Calculations on gaseous InF(OCH3)2 with HSE06-D3(BJ)//r²SCAN+rVV10 (remark: only r2SCAN+rVV10 has a lab check's verdict) yield a dimerisation energy (per dimer, negative if bound) of -2.29 eV.
Calculations on gaseous AlF2Br with RPBE//r²SCAN+rVV10 (remark: only r2SCAN+rVV10 has a lab check's verdict) yield a dimerisation energy (per dimer, negative if bound) of -1.49 eV.